Relaxed structures from a DFT study of interstitial Cu near the interface of amorphous SiO2 on amorphous InGaZnO4

They can include metastable forms and reference structures, such as a clean host or a free molecule. Learned potentials proposed many of the starting structures, and made any amorphous part.

A periodic cell (CuGa20In20O150Si35Zn20, charge +4, net moment 1 μB), relaxed in r2SCAN:
246
Lattice="11 0 0 0 11 0 0 0 26.3236" pbc="T T T"
O 6.871 4.471 0.048
Si 9.324 10.063 0.104
O 4.663 10.224 0.117
O 7.625 9.958 0.19
O 6.624 1.857 0.374
O 4.575 3.806 0.413
Zn 0.456 5.776 0.379
O 9.769 0.52 0.525
Zn 8.802 2.098 0.522
O 2.144 2.216 0.486
O 1.606 7.373 0.588
Ga 6.225 0.107 0.687
O 2.021 10.289 0.778
Cu 2.784 3.909 0.887
In 5.511 5.796 0.99
O 9.606 5.937 0.959
O 10.04 8.994 1.144
O 6.749 7.445 1.159
O 1.221 4.519 1.892
In 8.729 7.508 1.904
Ga 0.939 8.713 1.862
In 1.83 0.925 2.131
O 9.065 3.234 2.087
O 6.016 10.81 2.484
Ga 10.716 3.603 2.744
Zn 4.574 9.425 2.662
O 4.437 5.464 2.76
O 2.724 8.476 2.879
O 10.92 7.473 3.1
O 0.453 2.004 3.25
O 6.029 2.856 3.167
O 0.706 10.222 3.174
O 3.454 0.004 3.317
Zn 7.888 2.441 3.341
Zn 2.761 4.429 3.282
O 3.111 2.598 3.57
O 8.154 8.562 3.652
Zn 3.713 7.084 3.843
Zn 7.396 10.307 3.801
Ga 5.684 4.519 3.852
O 7.109 5.665 3.929
In 5.036 1.229 4.01
O 8.563 0.847 4.212
Zn 0.597 6.064 4.235
Ga 2.236 9.866 4.174
O 5.165 8.291 4.296
O 10.429 4.486 4.421
In 10.642 0.656 4.649
O 2.471 5.775 4.659
In 9.93 8.323 4.764
Zn 6.876 7.436 4.881
Ga 2.586 2.166 5.289
O 6.216 10.934 5.282
O 1.721 0.561 5.449
In 8.474 4.917 5.357
O 4.812 4.598 5.483
O 7.289 3.193 5.61
O 2.641 9.028 5.728
O 8.698 6.951 5.835
O 10.525 9.917 5.824
O 4.287 1.854 5.969
O 0.268 7.044 6.026
Zn 5.099 9.357 6.003
In 7.893 1.242 6.322
O 10.092 1.876 6.331
Ga 3.189 4.984 6.325
O 1.892 3.55 6.351
Zn 10.907 3.64 6.39
Ga 1.827 7.704 6.685
Ga 5.69 3.55 6.779
O 6.292 7.974 6.955
O 9.502 4.786 7.268
O 2.98 6.465 7.346
In 2.043 10.562 7.308
Ga 9.982 6.663 7.432
O 4.269 10.163 7.592
O 8.131 10.612 7.616
Ga 4.569 0.977 7.719
O 6.171 1.881 7.658
O 6.615 4.929 7.745
Zn 10.017 9.934 7.698
O 4.014 3.98 7.92
Ga 7.543 8.888 7.944
O 9.257 8.176 8.248
O 2.803 1.3 8.294
O 1.583 8.706 8.263
Zn 10.368 1.708 8.374
Zn 5.738 6.652 8.395
O 0.347 0.059 8.517
O 8.524 2.259 8.527
Ga 2.42 3.086 8.477
Ga 7.974 4.04 8.661
O 0.386 6.218 8.707
O 0.578 3.292 8.765
Ga 6.903 1.452 9.425
In 2.301 6.967 9.421
O 4.361 7.632 9.468
Ga 10.79 4.753 9.617
O 5.107 0.695 9.724
O 6.867 9.05 9.668
Zn 4.886 4.155 9.848
In 4.787 9.603 9.792
O 8.959 4.98 9.917
O 6.642 3.267 10.024
Zn 0.916 9.659 10.021
O 3.18 3.071 10.268
O 6.251 6.072 10.444
O 3.451 5.589 10.582
O 2.84 10.115 10.733
O 10.283 10.332 10.821
O 7.692 0.695 10.942
In 3.096 1.129 10.884
In 8.369 9.545 11.011
O 1.378 8.025 11.095
Ga 7.924 5.891 11.21
O 0.525 5.004 11.3
Ga 4.756 6.749 11.32
O 9.775 2.536 11.412
Zn 2.359 4.281 11.531
O 8.923 7.362 11.683
Ga 10.545 0.891 11.805
O 1.246 1.596 11.906
In 7.762 2.671 11.877
O 4.764 8.516 12.038
In 0.16 6.921 12.374
O 5.704 2.602 12.525
Zn 10.592 3.861 12.597
O 7.642 4.676 12.575
In 2.692 8.956 12.756
O 3.581 1.093 12.995
O 7.572 9.472 12.951
O 4.54 5.73 13.053
O 9.89 0.057 13.377
O 2.178 6.875 13.392
Si 5.048 1.462 13.531
O 2.417 4.164 13.451
O 10.223 5.507 13.618
Zn 8.525 7.878 13.637
Ga 5.739 9.142 13.575
O 5.907 0.123 13.685
O 10.418 8.415 13.678
O 1.351 10.235 13.735
Zn 7.899 0.188 13.879
In 1.83 1.964 13.936
In 5.997 4.392 13.864
Si 3.087 5.614 13.898
O 8.182 2.105 14.019
O 10.82 2.684 14.109
Si 10.821 9.916 14.137
O 6.609 7.66 14.393
O 4.059 9.184 14.518
O 5.072 2.612 14.701
Si 9.439 2.561 14.98
Si 9.783 5.459 15.184
O 8.671 6.662 15.398
O 9.082 4.046 15.514
O 3.465 5.618 15.463
O 6.406 5.252 15.6
Si 7.018 6.709 15.67
O 10.34 10.045 15.686
O 2.248 1.946 15.877
O 0.084 5.678 16.081
Si 4.03 9.623 16.112
O 9.702 1.549 16.198
O 5.353 10.54 16.274
O 7.865 10.769 16.41
O 2.713 10.444 16.525
Si 9.474 0.009 16.654
O 4.396 3.659 16.975
Si 3.61 5.065 16.993
Si 2.457 0.95 17.119
O 6.662 7.402 17.067
O 4.211 8.375 17.096
Si 6.484 0.132 17.253
O 6.263 1.732 17.377
O 2.11 4.907 17.589
Si 0.602 5.498 17.601
Si 4.927 2.485 17.944
Si 5.26 7.442 17.905
O 3.746 1.377 18.014
O 4.501 6.022 17.954
O 1.177 0.968 18.089
O 0.587 6.985 18.235
O 9.871 10.757 18.181
O 10.593 4.529 18.415
O 6.456 10.467 18.722
Si 10.885 0.724 19.018
O 10.034 2.076 19.248
O 5.718 8.021 19.348
O 5.291 3.104 19.389
O 2.591 8.057 19.607
Si 10.318 3.589 19.704
Si 1.114 7.39 19.697
Si 5.847 9.553 19.917
O 4.32 9.918 20.329
O 0.328 0.071 20.413
O 3.085 4.114 20.418
O 0.126 8.448 20.413
O 0.627 3.518 20.641
O 9.077 4.153 20.605
O 1.219 6.053 20.59
Si 4.654 3.865 20.651
O 5.295 5.337 20.892
Si 3.302 8.786 20.874
Si 1.709 4.606 21.078
Si 0.587 9.742 21.286
O 6.695 9.719 21.275
O 2.144 9.549 21.706
O 4.01 7.618 21.773
O 4.855 2.968 21.985
Si 4.986 6.373 22.094
Si 8.753 3.953 22.172
O 7.452 3.035 22.392
O 6.424 6.953 22.514
O 1.846 4.716 22.69
O 10.771 9.844 22.658
O 6.019 0.809 22.835
Si 6.707 10.344 22.788
Si 6.053 2.407 22.905
O 10.065 3.338 22.895
O 8.871 8.028 22.869
O 8.514 5.373 22.981
O 8.28 10.597 23.123
Si 7.847 6.845 23.219
O 4.321 5.492 23.331
Si 9.407 9.481 23.393
Si 2.907 4.894 23.869
O 6.035 9.388 23.895
O 5.777 2.899 24.442
Si 10.478 3.308 24.452
O 2.921 3.42 24.623
O 0.613 2.162 24.651
O 7.611 6.85 24.848
O 2.859 0.626 24.929
O 2.419 6.024 24.967
O 9.706 9.451 24.982
O 10.867 4.771 25.093
O 2.827 8.867 25.072
Si 2.142 2.075 25.154
O 9.046 3.072 25.232
In 8.698 5.174 25.605
In 6.261 8.387 25.624
Si 2.813 7.395 25.775
Si 3.092 10.282 25.851
Si 5.92 3.181 26.007
O 4.375 7.202 26.246

A periodic cell (CuGa20In20O150Si35Zn20, net moment 1 μB), relaxed in r2SCAN:
246
Lattice="11 0 0 0 11 0 0 0 26.3236" pbc="T T T"
Si 9.03 9.966 0.011
O 9.577 0.495 0.126
Cu 0.374 0.162 0.285
O 6.701 1.965 0.389
O 4.611 3.79 0.542
O 1.494 7.567 0.485
Zn 8.771 2.181 0.584
Ga 6.191 0.24 0.69
O 2.229 2.554 0.737
Zn 0.349 5.838 0.679
O 2.105 10.645 0.681
In 5.281 5.862 0.879
O 9.438 6.072 1.03
O 6.399 7.625 1.176
O 9.497 9.106 1.273
Zn 2.999 3.947 2.022
In 8.366 7.507 1.981
Ga 1.152 8.539 2.099
O 9.089 3.171 2.177
O 1.061 4.739 2.2
In 2.088 1.083 2.292
O 6.178 10.765 2.441
O 4.337 5.396 2.696
Zn 4.856 9.274 2.716
O 2.909 8.42 2.825
Ga 10.727 3.57 2.87
O 6.063 2.833 3.147
O 0.072 7.407 3.111
O 0.896 10.171 3.089
O 0.475 1.952 3.283
O 3.662 10.908 3.264
Zn 7.919 2.464 3.518
O 3.19 2.568 3.48
Ga 5.634 4.51 3.769
Zn 3.783 6.961 3.841
O 8.162 8.486 3.8
O 7.099 5.637 3.913
Zn 7.516 10.276 3.861
In 5.153 1.185 4.033
Zn 0.841 5.83 4.025
O 8.65 0.803 4.243
Ga 2.409 9.865 4.164
O 5.229 8.186 4.329
O 10.418 4.451 4.525
In 10.728 0.574 4.673
In 10.02 8.136 4.788
O 2.503 6.094 4.961
Zn 6.898 7.358 5.017
Ga 2.662 2.212 5.232
O 6.254 10.856 5.277
O 1.87 0.534 5.351
O 4.852 4.559 5.447
In 8.462 4.892 5.404
O 7.359 3.096 5.569
O 2.751 8.98 5.699
O 10.699 9.791 5.75
O 4.362 1.873 5.929
O 8.7 6.898 5.918
Zn 5.124 9.305 6.013
O 0.279 6.944 6.081
O 10.199 1.801 6.338
O 1.94 3.549 6.314
Ga 3.259 4.964 6.325
In 8.006 1.194 6.385
Zn 10.935 3.602 6.386
Ga 1.974 7.502 6.515
Ga 5.712 3.469 6.737
O 6.293 7.906 6.986
O 9.52 4.714 7.314
In 2.074 10.456 7.25
O 3.128 6.392 7.458
Ga 10.066 6.585 7.494
O 8.268 10.446 7.464
O 6.214 1.79 7.633
O 6.669 4.877 7.647
Zn 10.134 9.766 7.628
O 4.312 10.128 7.597
Ga 4.575 0.949 7.711
O 4.078 3.883 7.911
Ga 7.604 8.792 7.932
O 1.621 8.585 8.148
O 2.798 1.259 8.171
O 9.303 8.083 8.315
Zn 10.423 1.612 8.382
Zn 5.693 6.575 8.381
O 8.557 2.184 8.479
Ga 2.447 3.025 8.457
O 0.397 10.955 8.463
Ga 8.027 3.999 8.611
O 0.606 3.215 8.77
O 0.434 6.11 8.756
Ga 6.885 1.446 9.436
In 2.324 6.952 9.403
O 4.389 7.625 9.514
O 6.897 9.082 9.623
O 5.077 0.706 9.71
Ga 10.817 4.654 9.663
In 4.813 9.6 9.78
O 6.679 3.282 9.934
Zn 4.893 4.097 9.857
O 8.982 4.907 9.934
Zn 0.965 9.654 9.986
O 3.175 3.028 10.252
O 6.289 6.068 10.426
O 3.504 5.549 10.588
O 2.874 10.12 10.752
O 10.347 10.349 10.845
O 7.707 0.687 10.903
In 8.413 9.611 10.929
In 3.173 1.126 10.995
O 1.4 8.009 11.076
Ga 7.946 5.843 11.212
O 0.562 4.978 11.329
Ga 4.794 6.728 11.323
O 9.786 2.539 11.416
Zn 2.387 4.258 11.531
O 8.971 7.307 11.663
Ga 10.593 0.916 11.814
In 7.753 2.675 11.826
O 1.292 1.619 11.966
O 4.782 8.502 12.042
In 0.148 6.917 12.336
O 5.713 2.523 12.357
Zn 10.591 3.851 12.613
O 7.618 4.661 12.595
In 2.701 8.941 12.721
O 7.588 9.466 12.843
O 3.609 1.119 13.079
O 4.574 5.732 13.091
O 9.933 0.074 13.391
O 2.188 6.876 13.383
Si 5.117 1.547 13.546
O 2.461 4.174 13.467
Ga 5.761 9.207 13.529
O 5.939 0.141 13.643
O 10.231 5.516 13.636
Zn 8.513 7.885 13.564
Zn 7.918 0.219 13.675
O 10.41 8.404 13.681
O 1.371 10.176 13.758
In 5.961 4.232 13.899
Si 3.114 5.635 13.896
In 1.901 2.039 13.998
O 8.216 2.111 14.002
O 10.858 2.704 14.147
Si 10.832 9.901 14.13
O 6.622 7.764 14.416
O 4.065 9.234 14.495
O 5.111 2.54 14.794
Si 9.46 2.562 14.967
Si 9.745 5.465 15.176
O 8.639 6.66 15.4
O 9.074 4.04 15.525
O 3.394 5.671 15.491
O 6.344 5.303 15.551
Si 6.984 6.738 15.631
O 10.342 10.04 15.688
O 2.063 2.023 15.986
O 0.02 5.702 16.124
Si 4.031 9.712 16.06
O 9.707 1.564 16.211
O 5.346 10.632 16.247
O 2.715 10.524 16.506
O 7.869 10.786 16.45
Si 9.475 0.02 16.633
Si 3.558 5.141 17.016
Si 2.439 1.007 17.148
O 4.351 3.758 17.063
O 6.642 7.406 17.062
O 4.213 8.477 17.073
Si 6.481 0.215 17.211
O 6.29 1.813 17.376
O 2.059 4.979 17.641
Si 0.541 5.535 17.629
Si 4.935 2.543 17.922
Si 5.237 7.517 17.868
O 3.766 1.426 18.004
O 4.421 6.134 17.97
O 1.248 0.926 18.247
O 9.892 10.77 18.165
O 0.508 7.026 18.274
O 10.544 4.574 18.482
O 6.419 10.557 18.691
Si 10.875 0.719 19.042
O 10.034 2.087 19.27
O 5.684 8.109 19.32
O 5.336 3.108 19.399
O 2.534 8.187 19.569
Si 10.293 3.598 19.746
Si 1.117 7.41 19.704
Si 5.817 9.644 19.869
O 4.295 10.02 20.31
O 3.076 3.946 20.425
O 0.177 0.037 20.471
O 1.374 6.044 20.52
O 0.119 8.388 20.524
Si 4.666 3.859 20.643
O 0.605 3.539 20.674
O 9.079 4.133 20.706
O 5.155 5.397 20.819
Si 3.27 8.892 20.836
Si 1.748 4.579 21.059
O 6.694 9.83 21.206
Si 0.537 9.735 21.339
O 3.985 7.715 21.705
O 2.118 9.635 21.7
O 4.972 3.053 22.01
Si 4.939 6.452 22.021
Si 8.8 3.967 22.292
O 6.425 6.96 22.352
O 7.555 2.981 22.538
O 1.873 4.737 22.657
O 10.751 9.807 22.736
O 8.844 7.986 22.773
Si 6.66 10.361 22.752
O 6.024 0.846 22.885
Si 6.093 2.444 22.99
O 10.153 3.48 23.031
O 8.444 5.387 23.058
Si 7.766 6.873 23.198
O 8.235 10.532 23.153
O 4.304 5.646 23.305
Si 9.354 9.402 23.396
O 5.888 9.341 23.712
Si 2.839 5.182 23.855
O 5.755 2.941 24.5
Si 10.54 3.522 24.609
O 2.226 6.506 24.587
O 2.905 3.87 24.82
O 7.469 6.975 24.803
O 0.715 2.443 24.897
O 2.985 1.074 24.992
O 2.749 9.205 25.006
O 9.589 9.242 24.989
O 10.856 5.017 25.201
O 9.109 3.225 25.347
Si 2.259 2.503 25.438
In 6.015 8.497 25.546
In 8.656 5.344 25.623
Si 2.649 7.679 25.619
Si 3.149 10.621 25.743
Si 5.925 3.283 26.072
O 4.19 7.325 26.074
O 7.388 10.076 26.203
O 6.83 4.636 26.304
O 4.687 10.422 26.281

A periodic cell (CuGa20In20O150Si35Zn20, net moment 1 μB), relaxed in r2SCAN:
246
Lattice="11 0 0 0 11 0 0 0 26.3236" pbc="T T T"
O 7.61 10.004 0.124
Si 9.275 10.04 0.097
O 9.673 0.579 0.37
Cu 0.293 1.452 0.44
O 6.694 1.911 0.379
O 1.496 7.524 0.495
Zn 8.688 2.256 0.605
O 1.951 2.49 0.601
O 4.549 3.686 0.564
Zn 0.42 5.782 0.582
Ga 6.274 0.17 0.735
O 2.196 10.587 0.776
In 5.353 5.833 0.932
O 9.514 6.028 0.955
O 6.611 7.505 1.136
O 9.939 9.062 1.214
Zn 2.963 3.901 2.002
In 8.593 7.529 1.951
Ga 0.9 8.633 1.986
O 9.051 3.203 2.215
O 1.066 4.721 2.177
In 2.039 0.973 2.333
O 6.096 10.755 2.486
O 4.306 5.373 2.683
O 2.706 8.408 2.837
Zn 4.707 9.31 2.756
Ga 10.709 3.581 2.88
O 10.917 7.419 3.101
O 0.783 10.209 3.134
O 6.027 2.819 3.156
O 0.493 1.998 3.363
O 3.17 2.508 3.422
O 3.591 10.855 3.391
Zn 7.884 2.475 3.552
O 8.157 8.512 3.724
Ga 5.589 4.492 3.783
Zn 3.675 6.954 3.769
O 7.049 5.615 3.918
Zn 7.446 10.268 3.893
In 5.106 1.174 4.046
Zn 0.786 5.877 3.975
Ga 2.282 9.776 4.177
O 8.598 0.796 4.255
O 5.147 8.163 4.295
O 10.38 4.489 4.516
In 10.677 0.584 4.696
In 9.955 8.158 4.834
O 2.433 6.096 4.946
Zn 6.841 7.364 4.938
Ga 2.595 2.195 5.194
O 6.197 10.841 5.304
O 1.798 0.533 5.385
O 4.794 4.556 5.448
In 8.419 4.912 5.405
O 7.317 3.108 5.577
O 2.695 8.965 5.733
O 10.661 9.8 5.789
O 4.296 1.876 5.919
O 8.613 6.926 5.906
Zn 5.045 9.279 6.004
O 0.213 6.954 6.104
O 10.141 1.828 6.342
O 1.894 3.541 6.279
Ga 3.191 4.963 6.302
In 7.96 1.206 6.397
Zn 10.897 3.623 6.365
Ga 1.907 7.498 6.543
Ga 5.659 3.482 6.744
O 6.234 7.909 6.966
O 9.474 4.733 7.309
In 2.022 10.462 7.262
O 3.049 6.37 7.46
Ga 10.02 6.59 7.523
O 8.222 10.452 7.466
O 6.162 1.802 7.628
O 4.263 10.126 7.596
Ga 4.53 0.946 7.689
O 6.625 4.883 7.654
Zn 10.085 9.78 7.666
O 4.031 3.884 7.908
Ga 7.546 8.795 7.907
O 2.764 1.254 8.191
O 1.578 8.591 8.18
O 9.243 8.088 8.318
Zn 10.385 1.63 8.378
Zn 5.675 6.579 8.38
O 8.511 2.19 8.477
Ga 2.415 3.022 8.461
O 0.352 10.971 8.482
Ga 7.986 4.004 8.613
O 0.576 3.228 8.756
O 0.388 6.125 8.781
Ga 6.838 1.449 9.435
In 2.298 6.944 9.417
O 4.362 7.615 9.505
O 6.859 9.082 9.609
O 5.046 0.702 9.706
Ga 10.792 4.652 9.671
In 4.777 9.594 9.764
O 6.642 3.285 9.935
Zn 4.856 4.094 9.852
O 8.957 4.893 9.938
Zn 0.943 9.643 9.996
O 3.145 3.025 10.255
O 6.285 6.084 10.427
O 3.493 5.544 10.594
O 2.854 10.111 10.754
O 7.683 0.686 10.887
In 8.381 9.61 10.909
O 10.325 10.326 10.862
In 3.158 1.117 10.987
O 1.392 7.999 11.092
Ga 7.934 5.842 11.219
O 0.55 4.968 11.332
Ga 4.785 6.725 11.324
O 9.777 2.521 11.414
Zn 2.376 4.256 11.541
O 8.966 7.301 11.662
Ga 10.582 0.898 11.821
In 7.744 2.667 11.819
O 1.28 1.601 11.966
O 4.771 8.497 12.043
In 0.14 6.909 12.345
O 5.712 2.514 12.362
Zn 10.577 3.837 12.61
O 7.611 4.65 12.594
In 2.699 8.932 12.728
O 7.581 9.468 12.833
O 3.607 1.111 13.071
O 4.574 5.726 13.089
O 9.931 0.066 13.408
O 2.188 6.869 13.394
Si 5.113 1.538 13.547
O 2.462 4.17 13.474
Ga 5.762 9.2 13.525
O 10.222 5.503 13.63
Zn 8.511 7.89 13.555
O 5.937 0.135 13.656
Zn 7.915 0.214 13.686
O 10.406 8.395 13.693
O 1.371 10.165 13.762
In 5.959 4.223 13.901
Si 3.118 5.63 13.901
In 1.901 2.033 13.99
O 8.218 2.109 14.007
O 10.86 2.697 14.145
Si 10.834 9.892 14.14
O 6.634 7.756 14.409
O 4.078 9.224 14.504
O 5.104 2.533 14.796
Si 9.465 2.557 14.97
Si 9.753 5.461 15.176
O 8.649 6.654 15.407
O 9.089 4.035 15.536
O 6.354 5.298 15.549
O 3.417 5.665 15.493
Si 6.996 6.732 15.627
O 10.361 10.033 15.704
O 2.095 2.027 15.972
O 0.043 5.707 16.102
Si 4.05 9.703 16.068
O 9.721 1.559 16.212
O 5.367 10.617 16.268
O 2.734 10.522 16.501
O 7.888 10.78 16.457
Si 9.493 0.018 16.642
Si 3.581 5.137 17.019
Si 2.463 1.008 17.133
O 4.375 3.755 17.073
O 6.655 7.405 17.056
O 4.225 8.47 17.085
Si 6.505 0.206 17.226
O 6.309 1.805 17.391
O 2.079 4.981 17.636
Si 0.568 5.552 17.608
Si 4.952 2.535 17.93
Si 5.258 7.513 17.873
O 3.784 1.419 18.001
O 4.444 6.129 17.978
O 1.266 0.936 18.221
O 0.549 7.048 18.242
O 9.91 10.782 18.178
O 10.56 4.605 18.463
O 6.466 10.551 18.71
Si 10.903 0.742 19.032
O 10.069 2.113 19.25
O 5.721 8.101 19.324
O 5.337 3.093 19.415
O 2.579 8.19 19.553
Si 10.305 3.627 19.722
Si 1.143 7.445 19.675
Si 5.866 9.631 19.884
O 4.345 10.012 20.319
O 3.087 4.021 20.402
O 0.233 0.087 20.466
O 1.361 6.094 20.526
O 0.148 8.446 20.467
Si 4.667 3.861 20.648
O 9.05 4.141 20.641
O 0.605 3.596 20.672
O 5.23 5.374 20.844
Si 3.313 8.884 20.827
Si 1.755 4.632 21.052
O 6.737 9.801 21.23
Si 0.586 9.768 21.31
O 4.019 7.698 21.697
O 2.162 9.636 21.68
O 4.902 3.026 22.015
Si 4.994 6.452 22.023
Si 8.757 3.997 22.223
O 6.465 7.005 22.354
O 7.482 3.059 22.505
O 1.907 4.78 22.651
O 10.812 9.837 22.709
O 8.887 8.053 22.847
Si 6.737 10.376 22.762
O 6.051 0.842 22.85
O 10.096 3.458 22.947
Si 6.057 2.441 22.975
O 8.487 5.432 22.984
O 8.314 10.617 23.121
Si 7.813 6.91 23.193
O 4.362 5.639 23.306
Si 9.424 9.487 23.407
Si 2.899 5.162 23.85
O 6.065 9.357 23.796
O 5.721 2.888 24.501
Si 10.546 3.495 24.499
O 0.758 2.405 24.644
O 2.321 6.443 24.667
O 2.966 3.8 24.754
O 7.519 6.93 24.8
O 3.036 1.006 25.023
O 9.722 9.429 24.994
O 10.885 4.963 25.121
O 2.808 9.158 25.065
Si 2.271 2.438 25.304
O 9.144 3.173 25.303
In 8.645 5.282 25.606
In 6.136 8.475 25.618
Si 2.707 7.644 25.694
Si 3.196 10.563 25.836
Si 5.867 3.212 26.079
O 4.253 7.318 26.18
O 6.803 4.55 26.303
O 4.793 10.367 26.27

A periodic cell (CuGa20In20O150Si35Zn20, charge +3, net moment 2 μB), relaxed in r2SCAN:
246
Lattice="11 0 0 0 11 0 0 0 26.3236" pbc="T T T"
O 6.868 4.474 0.05
Si 9.323 10.058 0.096
O 4.674 10.231 0.087
O 7.623 9.958 0.182
O 6.621 1.856 0.37
O 4.573 3.807 0.408
Zn 0.458 5.775 0.389
O 9.768 0.521 0.491
Zn 8.798 2.097 0.534
O 2.154 2.216 0.484
O 1.604 7.377 0.587
Ga 6.224 0.105 0.688
O 2.035 10.301 0.775
Cu 2.786 3.909 0.9
In 5.51 5.797 1.002
O 9.608 5.939 0.965
O 10.037 8.997 1.142
O 6.759 7.438 1.152
O 1.216 4.514 1.885
In 8.736 7.509 1.917
Ga 0.94 8.714 1.875
In 1.841 0.932 2.141
O 9.045 3.235 2.091
O 6.014 10.798 2.479
Ga 10.701 3.602 2.744
Zn 4.577 9.417 2.691
O 4.423 5.458 2.757
O 2.718 8.476 2.881
O 6.011 2.852 3.15
O 10.911 7.477 3.102
O 0.429 1.995 3.227
O 0.709 10.226 3.162
Zn 2.748 4.423 3.295
O 3.459 10.997 3.32
Zn 7.875 2.447 3.365
O 3.085 2.586 3.558
O 8.149 8.561 3.653
Ga 5.676 4.512 3.85
Zn 7.392 10.306 3.813
O 7.1 5.659 3.919
Zn 3.697 7.082 3.854
In 5.039 1.223 4.016
O 8.555 0.843 4.209
Zn 0.582 6.062 4.245
Ga 2.226 9.874 4.184
O 5.16 8.276 4.298
O 10.417 4.49 4.406
In 10.634 0.663 4.654
O 2.459 5.774 4.656
In 9.921 8.324 4.777
Zn 6.872 7.427 4.893
Ga 2.584 2.162 5.292
O 6.201 10.923 5.28
O 1.724 0.554 5.433
In 8.469 4.912 5.353
O 4.801 4.597 5.476
O 7.275 3.187 5.58
O 2.638 9.015 5.722
O 8.688 6.946 5.823
O 10.546 9.914 5.819
O 4.289 1.864 5.957
O 0.261 7.039 6.027
Zn 5.088 9.351 6.011
In 7.902 1.254 6.338
O 10.083 1.881 6.319
O 1.883 3.555 6.33
Ga 3.182 4.982 6.33
Zn 10.903 3.631 6.433
Ga 1.82 7.701 6.693
Ga 5.677 3.544 6.775
O 6.285 7.966 6.951
O 9.491 4.787 7.254
O 2.977 6.462 7.346
In 2.023 10.558 7.311
Ga 9.983 6.651 7.44
O 4.251 10.162 7.588
O 8.144 10.589 7.571
Ga 4.557 0.975 7.721
O 6.162 1.879 7.651
O 6.611 4.928 7.724
Zn 10.026 9.923 7.706
O 4.002 3.977 7.912
Ga 7.541 8.883 7.938
O 9.251 8.163 8.235
O 2.788 1.311 8.252
O 1.572 8.695 8.262
Zn 10.35 1.694 8.395
Zn 5.74 6.654 8.406
O 0.346 0.061 8.501
O 8.504 2.259 8.509
Ga 2.407 3.084 8.479
O 0.562 3.298 8.738
Ga 7.956 4.039 8.666
O 0.388 6.203 8.703
Ga 6.871 1.463 9.442
In 2.295 6.968 9.434
O 4.354 7.638 9.467
Ga 10.789 4.746 9.634
O 5.07 0.71 9.705
O 6.857 9.071 9.653
Zn 4.864 4.154 9.85
In 4.777 9.611 9.795
O 8.956 4.99 9.901
O 6.622 3.287 10.013
Zn 0.907 9.668 10.045
O 3.158 3.067 10.261
O 6.27 6.106 10.433
O 3.475 5.58 10.578
O 2.844 10.117 10.74
O 10.263 10.349 10.82
O 7.649 0.711 10.941
In 3.085 1.129 10.897
In 8.338 9.611 11.011
O 1.394 8.018 11.104
Ga 7.938 5.905 11.207
O 0.548 5.017 11.295
Ga 4.767 6.755 11.319
O 9.781 2.562 11.392
Zn 2.368 4.283 11.544
O 8.94 7.368 11.676
Ga 10.527 0.911 11.791
O 1.242 1.59 11.909
In 7.777 2.666 11.87
O 4.769 8.519 12.041
In 0.157 6.925 12.37
O 5.713 2.608 12.526
Zn 10.611 3.86 12.601
O 7.64 4.681 12.559
In 2.693 8.951 12.761
O 7.567 9.48 12.948
O 3.587 1.107 12.993
O 4.55 5.737 13.055
O 9.906 0.078 13.384
O 2.185 6.876 13.405
Si 5.054 1.471 13.533
O 2.432 4.164 13.457
O 10.22 5.516 13.617
Zn 8.535 7.889 13.618
Ga 5.75 9.147 13.579
O 5.903 0.131 13.709
O 10.435 8.428 13.678
O 1.367 10.249 13.751
Zn 7.903 0.197 13.864
In 1.816 1.923 13.945
In 6.013 4.398 13.86
Si 3.096 5.614 13.9
O 8.192 2.116 14.016
O 10.837 2.688 14.131
Si 10.83 9.93 14.134
O 6.612 7.671 14.41
O 4.062 9.187 14.52
O 5.085 2.624 14.7
Si 9.449 2.565 14.979
Si 9.785 5.465 15.179
O 8.68 6.668 15.409
O 9.088 4.051 15.518
O 3.476 5.618 15.469
O 6.416 5.254 15.599
Si 7.028 6.713 15.67
O 10.35 10.054 15.687
O 2.289 1.927 15.869
O 0.091 5.675 16.078
Si 4.033 9.615 16.114
O 9.69 1.555 16.207
O 5.355 10.532 16.291
O 7.871 10.757 16.429
O 2.718 10.425 16.554
Si 9.479 0.012 16.653
O 4.401 3.655 16.985
Si 3.619 5.062 16.994
Si 2.471 0.945 17.116
O 6.678 7.386 17.083
O 4.222 8.357 17.088
Si 6.49 0.128 17.258
O 6.271 1.729 17.382
O 2.118 4.91 17.594
Si 0.609 5.495 17.594
Si 4.932 2.477 17.945
Si 5.271 7.433 17.903
O 3.755 1.369 18.028
O 4.508 6.014 17.965
O 1.191 0.975 18.092
O 0.588 6.982 18.233
O 9.885 10.755 18.18
O 10.603 4.527 18.418
O 6.46 10.471 18.734
Si 10.901 0.722 19.012
O 10.044 2.07 19.256
O 5.3 3.096 19.394
O 5.715 8.02 19.351
O 2.592 8.063 19.601
Si 10.325 3.585 19.702
Si 1.118 7.389 19.69
Si 5.849 9.551 19.918
O 4.324 9.917 20.34
O 0.335 0.066 20.412
O 3.09 4.106 20.424
O 0.128 8.442 20.413
O 0.629 3.521 20.649
O 9.082 4.146 20.603
O 1.233 6.054 20.587
Si 4.66 3.856 20.651
O 5.3 5.328 20.895
Si 3.304 8.783 20.872
Si 1.715 4.607 21.078
Si 0.59 9.738 21.283
O 6.7 9.715 21.276
O 2.145 9.54 21.708
O 4.007 7.608 21.767
O 4.859 2.96 21.988
Si 4.987 6.368 22.092
Si 8.756 3.949 22.17
O 7.456 3.027 22.39
O 6.424 6.951 22.51
O 1.848 4.724 22.69
O 10.773 9.836 22.656
O 6.025 0.804 22.845
Si 6.712 10.337 22.789
Si 6.057 2.403 22.908
O 10.064 3.338 22.9
O 8.871 8.022 22.858
O 8.511 5.37 22.97
O 8.285 10.592 23.122
Si 7.847 6.841 23.215
O 4.325 5.49 23.331
Si 9.409 9.473 23.389
Si 2.909 4.898 23.871
O 6.041 9.374 23.889
O 5.783 2.903 24.441
Si 10.477 3.315 24.458
O 2.923 3.422 24.617
O 0.615 2.171 24.655
O 7.614 6.847 24.842
O 2.857 0.63 24.918
O 2.422 6.03 24.965
O 9.703 9.431 24.978
O 10.865 4.78 25.092
O 2.828 8.87 25.071
Si 2.144 2.079 25.155
O 9.048 3.077 25.241
In 8.696 5.178 25.617
In 6.261 8.387 25.627
Si 2.813 7.4 25.778
Si 3.096 10.289 25.845
Si 5.92 3.183 26.009
O 4.375 7.205 26.25
